We ran PBEsol on silicon incorporated on the oxygen sublattice (site 3 of 5) in monoclinic yttrium oxide [C2/m] (site fraction 1/27) and found that its net spin magnetic moment per cell is 2 μ_B and its largest atomic spin magnetic moment is 0.736 μ_B.
When Al substituting for Ti in TiSnS4 [P-3m1] (12.5% Al) is calculated with optB86b-vdW (remark: doubtful), the net spin magnetic moment per cell is 0.023 μ_B and the largest atomic spin magnetic moment is 0.002 μ_B.
When sodium incorporated on the aluminum sublattice in cubic double perovskite strontium aluminum niobate (site fraction 1/4) is calculated with PBEsol (remark: doubtful: the moment doesn't fit the electron count, so bands are partly filled on this k-mesh), the net spin magnetic moment per cell is 1.817 μ_B and the largest atomic spin magnetic moment is 0.271 μ_B.
We ran r2SCAN on Ga substituting for Si (site 5 of 5) in CaSi2O5 [P-1] (1 in 8) and found that its net spin magnetic moment per cell is 1 μ_B and its largest atomic spin magnetic moment is 0.508 μ_B.
We ran r²SCAN+rVV10 on lead incorporated on the titanium sublattice in SrTiF$_{5}$ [C2/c] (site fraction 1/4) and found that its net spin magnetic moment per cell is 2 μ_B and its largest atomic spin magnetic moment is 0.741 μ_B.
We ran LDA on chlorine incorporated on the selenium sublattice (site 2 of 3) in HfZrSSe$_{3}$ [P2/m] (site fraction 1/12) (remark: doubtful) and found that its net spin magnetic moment per cell is 0.001 μ_B and its largest atomic spin magnetic moment is 0.000 μ_B.
We ran r²SCAN+rVV10 on platinum incorporated on the iridium sublattice in iridium pernitride [P2$_{1}$/c] (site fraction 1/12) and found that its net spin magnetic moment per cell is 1 μ_B and its largest atomic spin magnetic moment is 0.319 μ_B.
We ran BEEF-vdW on a neutral iron monovacancy in CaLaFe$_{2}$O$_{6}$ [R32] (periodic cell with 40 atoms) and found that its net spin magnetic moment per cell is 24.48 μ_B and its largest atomic spin magnetic moment is 3.094 μ_B.
When nitrogen incorporated on the oxygen sublattice (3-fold site) in LuBiO$_{4}$ [C2/c] (site fraction 1/16) is calculated with LAK, the net spin magnetic moment per cell is 1 μ_B and the largest atomic spin magnetic moment is 0.635 μ_B.
We ran HSEsol on a neutral Fe vacancy in Sr2FeNiO6 [Fm-3m] (40-atom cell) (remark: doubtful) and found that its net spin magnetic moment per cell is 15.38 μ_B.
We ran LDA on a neutral hydrogen interstitial in gallium antimonide (periodic cell with 32 atoms) (remark: doubtful) and found that its net spin magnetic moment per cell is 0.000 μ_B and its largest atomic spin magnetic moment is 0.000 μ_B.
We ran r²SCAN+rVV10 on sulfur incorporated on the oxygen sublattice (site 1 of 3) in FeSeO$_{3}$F [P2$_{1}$/c] (site fraction 1/24) (remark: not the ground state) and found that its net spin magnetic moment per cell is 40 μ_B and its largest atomic spin magnetic moment is 4.067 μ_B.
When indium incorporated on the zinc sublattice in CdZnTe$_{2}$ [R3m] (site fraction 1/7) is calculated with PBEsol (remark: doubtful), the net spin magnetic moment per cell is 0.236 μ_B and the largest atomic spin magnetic moment is 0.044 μ_B.
We ran TM on bromine incorporated on the chlorine sublattice (site 1 of 2) in Na$_{2}$PbMnCl$_{6}$ [R3] (site fraction 1/24) and found that its net spin magnetic moment per cell is 20 μ_B and its largest atomic spin magnetic moment is 4.473 μ_B.
When neutral interstitial nitrogen in InGa$_{6}$AlN$_{8}$ [P3m1] (periodic cell with 48 atoms) is calculated with HSE06, the net spin magnetic moment per cell is 1 μ_B.
When tin incorporated on the phosphorus sublattice in Al$_{5}$P$_{4}$Sb [I-4] (site fraction 1/16) is calculated with SCAN+rVV10, the net spin magnetic moment per cell is 0.998 μ_B and the largest atomic spin magnetic moment is 0.196 μ_B.
When Ra substituting for K (site 2 of 2) in K2NaSbCl6 [R3] (1 in 8) is calculated with r2SCAN, the net spin magnetic moment per cell is 1 μ_B and the largest atomic spin magnetic moment is 0.135 μ_B.
We ran N12 on vanadium incorporated on the cadmium sublattice in hexagonal cadmium telluride (site fraction 1/18) (remark: doubtful: the moment doesn't fit the electron count, so bands are partly filled on this k-mesh) and found that its net spin magnetic moment per cell is 2.748 μ_B and its largest atomic spin magnetic moment is 2.338 μ_B.
We ran PBEsol on calcium incorporated on the sodium sublattice in elpasolite cesium sodium lanthanum chloride [Fm-3m] (site fraction 1/4) (remark: doubtful: the moment doesn't fit the electron count, so bands are partly filled on this k-mesh) and found that its net spin magnetic moment per cell is 0.500 μ_B and its largest atomic spin magnetic moment is 0.041 μ_B.
We ran r²SCAN+D3(BJ) on Cu substituting for Zn in AgZn2InS4 [I-42m] (1 in 10) and found that its net spin magnetic moment per cell is 1 μ_B and its largest atomic spin magnetic moment is 0.331 μ_B.
We ran r²SCAN+D3(BJ) on a neutral Au vacancy in Ba2AuO2Cl [R-3m] (42-atom cell) and found that its net spin magnetic moment per cell is 1 μ_B and its largest atomic spin magnetic moment is 0.070 μ_B.
When a neutral iodine-on-magnesium antisite in Li$_{2}$MgI$_{4}$ [Cmmm] (periodic cell with 42 atoms) is calculated with AM05, the net spin magnetic moment per cell is 3.001 μ_B and the largest atomic spin magnetic moment is 0.853 μ_B.
When a neutral silver monovacancy in MgAgCl$_{3}$ [R-3] (periodic cell with 40 atoms) is calculated with r2SCAN, the net spin magnetic moment per cell is 1 μ_B and the largest atomic spin magnetic moment is 0.203 μ_B.
When copper incorporated on the calcium sublattice in fluorite calcium fluoride (site fraction 1/16) is calculated with r2SCAN, the net spin magnetic moment per cell is 1 μ_B and the largest atomic spin magnetic moment is 0.784 μ_B.